DFT results

Calculations on BeCd3TeS3 (space group R3m) with r2SCAN meta-GGA yield a lowest optical phonon at the zone centre (negative if imaginary) of 46.42 cm⁻¹.
With r2SCAN meta-GGA, we obtain for CdSnF6 (space group #225) a lowest optical phonon at the zone centre (negative if imaginary) of -46.18 cm⁻¹, a mean electronic relative permittivity of 1.994, a long-wavelength refractive index (mean over directions) of 1.412 and a birefringence (extraordinary less ordinary index) of 0.000.
With DFT-LDA, we obtain for ordered ScSe0.5S0.5 (space group #166) a lowest optical phonon at the zone centre (negative if imaginary) of 181.5 cm⁻¹.
With PET-MAD-S 1.6 (machine-learned potential), we obtain for Au3VSe4 (space group #215) a lowest optical phonon at the zone centre (negative if imaginary) of 20.89 cm⁻¹.
Calculations on P2SSe2 (space group #166) with DFT-LDA yield a lowest optical phonon at the zone centre (negative if imaginary) of 87.27 cm⁻¹.
Calculations on ordered Cd0.75Zn0.25Se0.75Te0.25 (space group #8) (at p = 4.5 GPa) with PET-OMAD-S (machine-learned potential) yield a lowest optical phonon at the zone centre (negative if imaginary) of 12.97 cm⁻¹.
Calculations on BaSbO3 (space group #148) (biaxial ε∥ = -1.5%, (11-20) plane) with SevenNet-0 (machine-learned potential) yield a lowest optical phonon at the zone centre (negative if imaginary) of 35.70 cm⁻¹.
Calculations on ZnSc2ZrN4 (space group #82) with PBEsol0 yield a lowest optical phonon at the zone centre (negative if imaginary) of 170.7 cm⁻¹.
Calculations on Gd2BiO2 (space group I4/mmm) (-0.5% uniaxial strain along [001]) with r2SCAN meta-GGA yield a lowest optical phonon at the zone centre (negative if imaginary) of 55.89 cm⁻¹.
Calculations on cinnabar-type mercury telluride with DFT (PBEsol) yield a lowest optical phonon at the zone centre (negative if imaginary) of 21.95 cm⁻¹.
With HSE06+D3(BJ), we obtain for N2S3O2 (space group #15) (at p = 2 GPa) a lowest optical phonon at the zone centre (negative if imaginary) of 44.91 cm⁻¹.
Calculations on HfNb2VC4 (space group #123) with DFT (PBEsol) yield a lowest optical phonon at the zone centre (negative if imaginary) of 178.2 cm⁻¹.
Calculations on NbRu5Al4 (space group #123) with PET-OMat-S (machine-learned potential) yield a lowest optical phonon at the zone centre (negative if imaginary) of 72.08 cm⁻¹.
Calculations on InGa5ScN7 (space group #160) with DFT (PBEsol) yield a lowest optical phonon at the zone centre (negative if imaginary) of 44.89 cm⁻¹.
Calculations on BaGa (space group #166) (+3% axial strain in the [11-20] direction) with PET-OMat-S (machine-learned potential) yield a lowest optical phonon at the zone centre (negative if imaginary) of 23.14 cm⁻¹.
Calculations on c-zirconium(IV) nitride (space group #220) with DFT (PBEsol) yield a lowest optical phonon at the zone centre (negative if imaginary) of 140.5 cm⁻¹, a mean lattice thermal conductivity at 300 K of 10.38 W/(m K) and a mean lattice thermal conductivity at 300 K with a single isotope of each element of 10.60 W/(m K).
Calculations on ordered NaCd0.5Zn0.5F3 (space group #225) with DFT (PBEsol) yield a lowest optical phonon at the zone centre (negative if imaginary) of -134.7 cm⁻¹, a mean electronic relative permittivity of 2.286, a long-wavelength refractive index (mean over directions) of 1.512 and a birefringence (extraordinary less ordinary index) of 0.000.
With r2SCAN meta-GGA, we obtain for Sc6CuAuIn4 (space group I4/mmm) (-1.5% biaxial strain in the (001) plane) a lowest optical phonon at the zone centre (negative if imaginary) of 17.78 cm⁻¹.
Calculations on WC2 (space group R-3m) (on the lattice of WB2) with r2SCAN meta-GGA yield a lowest optical phonon at the zone centre (negative if imaginary) of -895.1 cm⁻¹.
Calculations on Cs2PbF6 (space group #164) (at p = 1.5 GPa) with DFT (PBEsol) yield a lowest optical phonon at the zone centre (negative if imaginary) of 62.98 cm⁻¹, a mean electronic relative permittivity of 2.580, a long-wavelength refractive index (mean over directions) of 1.606 and a birefringence (extraordinary less ordinary index) of -0.028.
Calculations on Cu4ZrS4 (space group I-42m) (+0.8% biaxial strain in the (110) plane) with r2SCAN meta-GGA yield a lowest optical phonon at the zone centre (negative if imaginary) of 56.17 cm⁻¹, a mean electronic relative permittivity of 8.033 and a long-wavelength refractive index (mean over directions) of 2.834.
With DFT (PBEsol), we obtain for ordered In0.25Ga0.75P0.75As0.25 (space group #38) a lowest optical phonon at the zone centre (negative if imaginary) of 56.68 cm⁻¹.
Calculations on KCuO (space group #139) (biaxial ε∥ = +3%, (001) plane) with DFT (PBEsol) yield a lowest optical phonon at the zone centre (negative if imaginary) of 64.33 cm⁻¹.
Calculations on MgLaNi2P2 (space group #164) (biaxial ε∥ = -0.5%, (11-20) plane) with HSE06 hybrid DFT yield a lowest optical phonon at the zone centre (negative if imaginary) of 118.6 cm⁻¹.